Calculated properties

With rev-vdW-DF2, we obtain for solid W(C11H19N2)2(NtBu)2 (C11H19N2 has SMILES CC(C)(C)c1cc(C(C)(C)C)[n-]n1) (molecular crystal, space group P21/c, 4 formula units per primitive cell) a mean W-N bond length of 2.051 Å, a shortest intermolecular H-H contact of 2.13 Å, a shortest intermolecular C-H contact of 2.78 Å and a shortest intermolecular C-C contact of 3.53 Å.